DFT results

[PBEsol] rhombohedral barium cerate [No. 167], (11-20) facet, 9.4 Å slab: surface energy = 0.82 J/m²
[LDA] CaAu2Al [No. 62], (100) facet, 3.7 Å slab (remark: doubtful: it includes the strain energy of another functional's geometry): surface energy = 1.34 J/m²
[HSE06] ordered Zr0.8Ti0.2In [No. 123], (110) facet, 8.7 Å slab (remark: doubtful: it includes the strain energy of another functional's geometry): surface energy = 1.41 J/m²
[MACE-MPA-0 (machine-learned potential)] V4Pd5 [No. 139], (001) facet, 3.7 Å slab: surface energy = 1.70 J/m²
[r2SCAN] TiNbAlN [No. 187], (11-20) facet, 6.0 Å slab: surface energy = 2.30 J/m²
[LDA] MgZn2Al2 [No. 139], (100) facet, 11.6 Å slab (remark: doubtful: it includes the strain energy of another functional's geometry): surface energy = 1.17 J/m²
[PET-MAD-S 1.6 (machine-learned potential)] Ga3As2Sb [No. 157], (10-10) facet, 18.5 Å slab: surface energy = 0.51 J/m²
[LDA] Ag2GeS2Se [Cmc21], (110) surface, 18.0 Å film (remark: doubtful: it includes the strain energy of another functional's geometry): surface energy = 0.38 J/m²